Computed values

In₂Ga₂S₃Se, freestanding sheet / r2SCAN meta-GGA (remark: doubtful) / ionization energy 6.46 eV
YPSe₄, freestanding sheet / r2SCAN meta-GGA / ionization energy 6.30 eV
Cs₂TiF₄Cl₂(010) (C2/m), film thickness 13.7 Å / mBEEF / ionization energy 7.74 eV
MgVI4 (P2/m), sheet, 1 layer / HSE06+D3 / ionization energy 6.40 eV
K₂TlPO₄(100) (Imm2), film thickness 11.3 Å / DFT-LDA / ionization energy 4.68 eV
MgCd₂S₃(101̄0) (P3̄m1), film thickness 9.8 Å / HSE06 hybrid DFT / ionization energy 5.64 eV
WMoS₂Te₂, neutral S on the Te site (S_Te) (next to 2 Mo and 1 W) in a sheet, 36-atom supercell / HSE06 hybrid DFT (remark: doubtful) / ionization energy 4.78 eV
Fr2Na3Br5 (C2/m), (010) surface, 7.0 Å film / DFT (PBEsol) (remark: doubtful: the cell may not be fully relaxed) / ionization energy 5.22 eV
Ni2SeS3, sheet / OFR2 / ionization energy 5.40 eV
AgP₃O₈(110) (C2/m), film thickness 12.3 Å / r2SCAN meta-GGA / ionization energy 6.63 eV
SrSn2Se3, (010) film, about 11 Å thick (on the ordered crystal's own axes) / optB88-vdW / ionization energy 4.61 eV
FeSeS (P213), (001) surface, 11.0 Å film / HSE06 hybrid DFT / ionization energy 5.94 eV
TaGaOCl₄ (C2), freestanding sheet, thickness of 3 layers / DFT-LDA / ionization energy 7.13 eV
MnPt₃O₈ (R3̄m), freestanding sheet, thickness of 2 layers / r2SCAN meta-GGA (remark: not the ground state) / ionization energy 7.47 eV
AlPSiS, neutral S-on-P antisite in a sheet, 48-atom cell / HSE06 hybrid DFT (remark: doubtful: the cell's symmetry or starting geometry may have kept it from a lower structure) / ionization energy 4.55 eV
RbTl₂F₇(100) (Cmmm), film thickness 10.3 Å / DFT (PBEsol) / ionization energy 8.62 eV
Ge (P42/mnm), (100) surface, 11.2 Å film, hydrogen-capped / r2SCAN meta-GGA / ionization energy 5.20 eV
In₂HfO₅, (001)-oriented film, thickness t ≈ 11 Å (ordered-cell indices), V substitution at the outermost In sites / r2SCAN meta-GGA / ionization energy 4.44 eV
Cd₂ZnS₃(101̄0) (P6₃mc), film thickness 6.9 Å / DFT (PBEsol) / ionization energy 5.85 eV
InSb₃S₆ (P2₁/m), freestanding sheet, thickness of 2 layers / DFT-LDA (remark: doubtful: the cells may differ in a second way, such as a distortion that only some of them made, so their differences needn't come from the stated change) / ionization energy 5.37 eV
LiInSe₂(101̄0) (R3̄m), film thickness 5.6 Å / HSEsol / ionization energy 5.30 eV
Pb₂ZnO₂Cl₂ (C2/m), freestanding sheet, 1 monolayer / DFT-LDA / ionization energy 6.12 eV
GaAl₄N₅(100) (I4̄), film thickness 13.9 Å / DFT (PBEsol) / ionization energy 5.71 eV
Sn₂Ge₃SeTe₄(100) (Imm2), film thickness 8.4 Å / optPBE-vdW / ionization energy 4.55 eV
MgCdSSe (P4/mmm), (110) surface, 13.6 Å film / r2SCAN+SOC / ionization energy 5.05 eV
MgPbS2 (R-3m), (11-20) surface, 9.7 Å film / r2SCAN+rVV10 / ionization energy 4.45 eV
Hf2ZrSnS8 (C2/m), sheet, 3 layers / BEEF-vdW / ionization energy 6.86 eV
CdTe(001) (Pbca), film thickness 8.0 Å / r2SCAN meta-GGA / ionization energy 5.71 eV [expt.: CdTe (F-43m): ionisation energy = 5.7 eV]
hexagonal La₂O₃(101̄1), film thickness 5.9 Å / r2SCAN+D3(BJ)-ATM+SOC / ionization energy 3.15 eV
SrBiBS₄(001) (C2/m), film thickness 14.6 Å / WC / ionization energy 5.78 eV
Cs₂PtF₆(112̄0) (P3̄m1), film thickness 6.2 Å / r2SCAN meta-GGA / ionization energy 6.20 eV
CmCl₃(101̄0) (P6₃/m), film thickness 6.4 Å / HSE06 hybrid DFT / ionization energy 8.54 eV